Calculated properties

With rMS-RPBEl, we obtain for dimagnesium silicate (P$\bar{3}$m1) (-1.6% (0001) biaxial strain) an electron effective mass m* of 0.41 m0.
Calculations on Al$_{2}$TaNbO$_{8}$ (Cm) ((100) plane strained biaxially by -3%, remaining dimensions unchanged) with revTPSS yield an electron effective mass m* of 1.45 m0.
Calculations on C$_{6}$H$_{4}$BCl$_{3}$N$_{2}$Se (C2/m) (under an applied pressure of 4.5 GPa) with TASK yield an electron effective mass m* of 2.33 m0.
With SCAN, we obtain for GaSe2 (P1) (+0.8% uniaxial strain along [100]) an electron effective mass m* of 0.24 m0.
Calculations on bismuth tungsten oxide (C2/m) with DFT (r2SCAN) yield an electron effective mass m* of 2.67 m0.
With r²SCAN+D3(BJ), we obtain for C$_{18}$H$_{4}$Cl$_{4}$As$_{4}$S$_{4}$ (P$\bar{1}$) ([001] axis strained uniaxially by +1.5%) an electron effective mass m* of 2.44 m0.
Calculations on Tl$_{3}$WO$_{3}$F$_{3}$ (R3) (under an applied pressure of 8 GPa) with BEEF-vdW yield an electron effective mass m* of 0.72 m0.
Calculations on BaPbSn$_{2}$O$_{6}$ (Pmm2) (-1.5% (010) biaxial strain) with TPSS yield an electron effective mass m* of 0.25 m0.
Calculations on Rb2LiAsF6 (Fm-3m) (-3.6% uniaxial strain along [001], other dimensions held) with hybrid DFT (HSE06) (remark: doubtful) yield an electron effective mass m* of 1.35 m0.
Calculations on BaAgLiSe$_{2}$ (Cmme) with DFT-PBEsol (remark: doubtful) yield an electron effective mass m* of 0.25 m0.
Calculations on C$_{8}$H$_{7}$BrO$_{2}$ (P$\bar{1}$) with r²SCAN+D3(BJ) (remark: doubtful) yield an electron effective mass m* of 6.17 m0.
With r²SCAN+rVV10, we obtain for GeBi$_{2}$Te$_{4}$ (R$\bar{3}$m) ([11$\bar{2}$0] axis strained uniaxially by -2.4%) an electron effective mass m* of 0.12 m0.
Calculations on C$_{6}$H$_{4}$S$_{4}$ (P2$_{1}$/c) (under an applied pressure of 6 GPa) with HISS yield an electron effective mass m* of 0.93 m0.
Calculations on CdPb4SSe4 (I4/m) with DFT (r2SCAN) (remark: doubtful) yield an electron effective mass m* of 0.23 m0.
With rev-vdW-DF2, we obtain for Zr$_{2}$SnS$_{6}$ (P$\bar{3}$m1) ((0001) plane strained biaxially by -3.6%, remaining dimensions unchanged) an electron effective mass m* of 0.43 m0.
With DFT-PBEsol, we obtain for K$_{5}$HBr$_{4}$ (R$\bar{3}$m) an electron effective mass m* of 0.40 m0.
With OFR2, we obtain for CsAuTeSe$_{2}$ (C2/c) an electron effective mass m* of 0.33 m0.
With DFT (r2SCAN), we obtain for Zr$_{3}$Si$_{5}$C$_{8}$ (P3m1) an electron effective mass m* of 0.32 m0.
Calculations on Sr2Ca2Sb2Se (I4/mmm) with WC (remark: doubtful) yield an electron effective mass m* of 0.25 m0.
With DFT-PBEsol, we obtain for CsB3S5 (P1) (+3% uniaxial strain along [100], other dimensions held) an electron effective mass m* of 1.14 m0.
Calculations on a 2D slab of AgAs$_{2}$BiSe$_{6}$ with DFT (LDA) yield an electron effective mass m* of 0.10 m0.
With DFT (LDA), we obtain for ScHSSe (Cmc2$_{1}$) an electron effective mass m* of 0.98 m0.
With optB88-vdW, we obtain for C$_{6}$H$_{4}$BrNO$_{3}$ (P2$_{1}$/c) (under an applied pressure of 3 GPa) an electron effective mass m* of 1.65 m0.
Calculations on B6As5Sb (Cm) (-1% biaxial strain in the (001) plane) with GLLB-SC yield an electron effective mass m* of 0.30 m0.